We ran HSE06 hybrid DFT on CuS (Pbca) and found that its calculated least direct gap is 1.85 eV.